Simulation summary

amorphous phase of In-Ga-Zn-O with 1:3:2 cation stoichiometry, O atom (neighbours Ga at 1.86 Å (which has 4 O), Ga at 1.88 Å (4 O), Ga at 1.88 Å (4 O); 2.98 Å from the defect) at an O vacancy holding one H (charge +1; as H on metal; the missing O was bonded to 1 In, 1 Ga and 1 Zn; nearest metals Zn at 1.8 Å, In at 2.2 Å, Ga at 2.7 Å, Zn at 3.3 Å and Zn at 3.7 Å) by HSE06 on r2SCAN geometries (remark: such values missed their lab check; a learned potential made the glass) => quadrupole coupling C_Q of ¹⁷O 5.77 MHz, field-gradient asymmetry η 0.22
the gas-phase ligand exchange IrF6 + Al(CH3)2Cl → IrClF5 + Al(CH3)2F by ωB97M-V//ωB97X-D3(BJ) (remark: not checked against measurements; the saddle lies below the separated products; strong spin-orbit coupling is left out) => activation enthalpy at 298 K (from separated reactants, quartet path) -93.1 kJ/mol